DFT results

Si3GeSn2 in Imm2, No. 44, biaxial ε∥ = +1%, (001) plane / MACE-MPA-0 (machine-learned potential) / energy difference ΔE with respect to the unstrained lattice: 1.054 meV atom⁻¹ / ⟨σ∥⟩ (tension positive): 0.658 GPa
Al2PAs in R3m, +1.2% biaxial strain in the (0001) plane / r2SCAN / energy difference ΔE with respect to the unstrained lattice: 3.488 meV atom⁻¹ / ⟨σ∥⟩ (tension positive): 2.158 GPa
MnRuAs in P-62m, No. 189, -3% equibiaxial strain in (0001), other strain components zero / MACE-MPA-0 (machine-learned potential) / energy difference ΔE with respect to the unstrained lattice: 31.25 meV atom⁻¹ / ⟨σ∥⟩ (tension positive): -12.02 GPa
InAl5 in C2/m, No. 12, +4.5% axial strain along [001] at fixed cross-section / SevenNet-l3i5 (machine-learned potential) / energy difference ΔE with respect to the unstrained lattice: 9.917 meV atom⁻¹ / uniaxial normal stress (compression negative): 3.472 GPa
ordered W0.4Mo0.6 in C2/m, No. 12, ε_[001] = -1%, uniaxial / EAM (force field) / energy difference ΔE with respect to the unstrained lattice: 1.731 meV atom⁻¹ / uniaxial normal stress (compression negative): -3.553 GPa
ordered Sn0.875Si0.125 in P3m1, No. 156, biaxial ε∥ = -0.75%, (0001) plane / LDA / energy difference ΔE with respect to the unstrained lattice: 1.296 meV atom⁻¹ / ⟨σ∥⟩ (tension positive): -0.904 GPa
ordered Hg0.5Zn0.5Te in P-4m2, No. 115, ε_[110] = -0.75%, uniaxial / PET-OMat-S+D3(BJ) (machine-learned potential) / energy difference ΔE with respect to the unstrained lattice: 0.114 meV atom⁻¹ / uniaxial normal stress (compression negative): -0.178 GPa
Sc2InAl2N5 in C2/m, +1% biaxial strain in the (010) plane, other dimensions held / PET-OMat-S (machine-learned potential) / energy difference ΔE with respect to the unstrained lattice: 3.028 meV atom⁻¹ / ⟨σ∥⟩ (tension positive): 4.460 GPa
GeCrTe3 in R-3, No. 148, biaxial ε∥ = +1%, (0001) plane / SevenNet-l3i5+D3(BJ) (machine-learned potential) / energy difference ΔE with respect to the unstrained lattice: 1.246 meV atom⁻¹ / ⟨σ∥⟩ (tension positive): 0.727 GPa
Sb4S2TeSeI4 in Pm, No. 6, +1.2% shear deformation between [010] and [100] / PET-MAD-S 1.6+D3(BJ) (machine-learned potential) / energy difference ΔE with respect to the unstrained lattice: 0.078 meV atom⁻¹ / shear stress: 0.076 GPa
TaNb2N3 in Amm2, No. 38, +2% axial strain along [100] at fixed cross-section / MACE-MPA-0 (machine-learned potential) / energy difference ΔE with respect to the unstrained lattice: 7.475 meV atom⁻¹ / uniaxial normal stress (compression negative): 11.08 GPa
MnP-type PtGe in Pnma, -0.5% biaxial strain in the (001) plane / SevenNet-0 (machine-learned potential) / energy difference ΔE with respect to the unstrained lattice: 0.303 meV atom⁻¹ / ⟨σ∥⟩ (tension positive): -0.540 GPa